First-principles data

Tl2Si4O9 (P63/m, no. 176)
functional: r²SCAN+rVV10
K_0: 110 GPa

TcPt3 (R-3m, no. 166)
functional: DFT-r2SCAN
K_0: 281 GPa

KC2Sb (P21/m, no. 11)
functional: DFT-r2SCAN
K_0: 35 GPa

CsCd2F5·2H2O (Immm)
functional: r²SCAN+rVV10
K_0: 63 GPa

Ga2Ge2S5 (Pna21, no. 33)
functional: DFT-r2SCAN
K_0: 31 GPa

CuIn31P31I (R3m, no. 160)
functional: r²SCAN+rVV10
K_0: 69 GPa

Nb2BN (Cmcm)
functional: DFT-r2SCAN
K_0: 299 GPa

K2Ba2ZrTiTa2O12 (R-3m)
functional: DFT-r2SCAN
K_0: 182 GPa

KBe6I13 (R-3, no. 148)
functional: r²SCAN+rVV10
K_0: 12 GPa

La2PF2 (P-3m1, no. 164)
functional: DFT-PBEsol
K_0: 89 GPa

CdZn3In4Ge4N12 (P1, no. 1)
functional: DFT-r2SCAN
K_0: 161 GPa

Tm6Ni3Zn2 (I4/mmm, no. 139)
functional: DFT-r2SCAN
K_0: 77 GPa

strontium oxide (SrO) (Pm-3m, no. 221)
functional: r²SCAN+rVV10
K_0: 106 GPa
experiment: SrO (Fm-3m): bulk modulus = 84.4 GPa (240 K, from single-crystal elastic constants)

SrThSbS (P4/nmm, no. 129)
functional: r²SCAN+rVV10
K_0: 70 GPa

NaCa7Cu6O12Cl4 (Amm2, no. 38)
functional: r²SCAN+rVV10
K_0: 91 GPa

Ba2HfZrN4 (P4/nmm, no. 129)
functional: DFT-r2SCAN
K_0: 110 GPa

HfTaB2C (R-3m, no. 166)
functional: DFT-r2SCAN
K_0: 290 GPa

NaNdGa4Se8 (Fddd, no. 70)
functional: r²SCAN+rVV10
K_0: 39 GPa

Y12PdBi6Se5 (C2/m, no. 12)
functional: DFT-r2SCAN
K_0: 66 GPa

Lu4GeC2 (R-3m)
functional: r²SCAN+D4
K_0: 84 GPa

Li8Cd4InSn2SbTe16 (Pm, no. 6)
functional: DFT-r2SCAN
K_0: 25 GPa

Sr2Bi2HfTa2O12 (Pc, no. 7)
functional: r²SCAN+rVV10
K_0: 97 GPa

Ni4GeP (Pnma, no. 62)
functional: DFT-r2SCAN
K_0: 194 GPa

CsTi3InBi4 (P6/mmm, no. 191)
functional: r²SCAN+rVV10
K_0: 30 GPa

Na2Ni2Rh2AlSi3 (P4mm, no. 99)
functional: r²SCAN+rVV10
K_0: 74 GPa

AlWO4 (C2/m, no. 12)
functional: r²SCAN+U
K_0: 265 GPa

MgV2B6 (R-3m, no. 166)
functional: DFT-r2SCAN
K_0: 244 GPa

Mg8TiHg5Zn2 (Pmm2, no. 25)
functional: DFT-r2SCAN
K_0: 58 GPa

WRuPd (R-3m, no. 166)
functional: DFT-PBEsol
K_0: 276 GPa

CsRh3O6 (P-4, no. 81)
functional: DFT-r2SCAN
K_0: 95 GPa

Mg2SnGe5Se12 (P312, no. 149)
functional: DFT-r2SCAN
K_0: 25 GPa

CoTi3TaO10 (C2/m, no. 12)
functional: DFT-r2SCAN
K_0: 197 GPa